magnesium oxide (MgO), Na_{Mg}-N_{O} complex, charge -1, spin 1/2, about C4v symmetry, nucleus: Na with 5 O at 2.19 to 2.22 Å and 1 N at 2.21 Å, part of the defect, 2.21 Å from the atom with the most spin by PBEsol on HSE06 geometries -> e²qQ/h for ²³Na 1.24 MHz, net spin within the atom's Voronoi cell 0.031 electrons